DFT results

According to r2SCAN+rVV10, the (001) surface of Pt3Rh6Se16 (space group P2/m) has a work function of 5.46 eV.

At the r2SCAN+rVV10 level, O18Si5Sr6Ti (space group C2) shows a bulk modulus of 80 GPa.

At the r²SCAN level, KO4YZr (space group Pmmn) shows a magnetic moment of 0.00 μB/atom.

At the r²SCAN level, the (21-31) surface of CaThPd6B (space group R3m) shows a surface energy of 1.36 J/m2.

According to DD-RSH-CAM with spin-orbit coupling, Ca3MgTe4 (space group R-3m) has a computed excess of the least direct gap over the band gap by DD-RSH-CAM of 0.99 eV.

According to r²SCAN, AlBr6Cl2Pa (space group P1) has a computed least direct gap of 2.19 eV.

At the r2SCAN+rVV10 level, GeOsSe (space group Pca21) shows a bulk modulus of 152 GPa.

At the HSE level, beryllium telluride (BeTe) (space group P42/mnm) shows a volume of 23.4 Å³/atom.

According to r²SCAN, FeHfTe(211) (space group F-43m) (without spin polarization) (remark: may be polar) has a surface energy of 1.82 J/m2.

According to HSE, Ag3PrSe3 (space group P-31m) (remark: 4f levels left out) has a computed band gap of 1.60 eV.

At the band alignment (HSE06, as a correction to r2SCAN+rVV10) level, the (100) surface of GaAl3P4 (space group P21/c) (against: water) shows a margin for making hydrogen at pH 7 by HSE06 of 0.64 eV, a margin for making oxygen at pH 7 by HSE06 of 0.71 eV and a limiting margin for splitting neutral water by HSE06 at the most stable face of 0.64 eV.

According to r²SCAN, Fe4AsP3 (space group Pm) has a shear modulus of 127 GPa and a Young's modulus of 294 GPa.